Q: What does DD-PBE0 on HSE06 geometries give for a Pd dopant on a Hf site (Pd_Hf) in monoclinic HfO2 (charge +1, spin 1/2, about C1 symmetry, nucleus: Hf with 7 O at 2.04 to 2.26 Å, 4.73 Å from the atom with the most spin)?
A: The spin-up minus spin-down electron count in the atom's Voronoi cell is 0.001 electrons.

Q: What does PBEsol on HSE06 geometries give for an Ag dopant on a Si site (Ag_Si) in 3C-SiC (3C polytype, charge 0, spin 3/2, about Td symmetry, nucleus: Si with 4 C at 1.88 to 1.89 Å, 5.34 Å from the atom with the most spin, mean of 12 alike)?
A: The spin-up minus spin-down electron count in the atom's Voronoi cell is 0.000 electrons.